DFT results

At the DFT (r2SCAN) level, Pd12VY3 (P4/mmm, tetragonal) shows a largest spin moment within a sphere of 1.72 μB.
At the r²SCAN+rVV10 level, NiPtTe4 (P2/m, monoclinic) shows an elastic constant (C11) of 54.4 GPa, an elastic constant (C12) of 29.5 GPa, an elastic constant (C13) of 31.3 GPa, an elastic constant (C22) of 150 GPa, an elastic constant (C23) of 46.6 GPa and an elastic constant (C33) of 157 GPa.
At the DFT (r2SCAN) level, Ba2Rh5Sb4 (Fmmm, orthorhombic) shows a colour CIELAB (L*) of 74, a colour CIELAB (a*) of 1, a colour CIELAB (b*) of 4 and a colour CIELAB (C*) of 4.
At the DFT (r2SCAN) level, CrN6Ti5 (C2/m, monoclinic) shows a formation energy of -1.74 eV/atom.
At the DFT (r2SCAN) level, K4Np3O12Y (Im-3m, cubic) shows a distance to the next valence band of its spin of 0.47 eV.
At the DFT (r2SCAN) level, MnSiTi (P-62m, hexagonal) shows a quadrupole coupling size (Mn) of 14.3 MHz and a highest NQR line (Mn) of 4.25 MHz.
At the DFT (r2SCAN) level, MgPtSm (P-62m, hexagonal) shows a bulk modulus of 87 GPa.
At the DFT (r2SCAN) level, YNi4Si (Cmmm) shows a shear modulus of 78.7 GPa, a Young's modulus of 204 GPa, a Poisson ratio of 0.30, a density of 7.32 g/cm³, a hydrostatic bulk modulus of 168 GPa and a universal anisotropy index of 0.15.
At the r²SCAN+rVV10 level, Fr2I6NaPu (Fm-3m, cubic) shows a magnetic moment of 0.00 μB/atom.
At the DFT (r2SCAN) level, Cd3BeO4 (Pmn21) shows a bulk over shear modulus of 4.18, a longitudinal sound speed of 5.13 km/s, a transverse sound speed of 2.19 km/s, a mean sound speed of 2.47 km/s, a Debye temperature of 311 K and a minimum lattice thermal conductivity of 0.95 W/(m K).
At the r²SCAN+rVV10 level, Cl6Fr2KSc (Fm-3m, cubic) shows an electron effective mass of 3.50 m_e.
According to r²SCAN+rVV10, Cs5Ti2S6 (C2/c) has a mean Bader basin volume (Cs) of 40.4 Å³, a mean Bader basin volume (Ti) of 10.9 Å³ and a mean Bader basin volume (S) of 39.1 Å³.
At the r²SCAN+rVV10 level, Bi2Sb2Po3Se3 (R3m) shows a nearest neighbours (Bi–Se) of 2.89 Å, a nearest neighbours (Sb–Po) of 3.04 Å and a nearest neighbours (Bi–Po) of 3.12 Å.
According to DFT (r2SCAN), Pt2RhTa (I4/mmm, tetragonal) has a volume of 15.2 Å³/atom.
At the r²SCAN+U+rVV10 level, Cu2I6Np (C2/m, monoclinic) shows a magnetic moment of 0.34 μB/atom.
At the DFT (r2SCAN) level, B2Nb2Ni3 (Cmmm, orthorhombic) shows an interband ε2 (0.5 eV) of 76, an interband ε2 (0.75 eV) of 57, an interband ε2 (1 eV) of 50, an interband ε2 (1.25 eV) of 41, an interband ε2 (1.5 eV) of 34 and an interband ε2 (2 eV) of 25.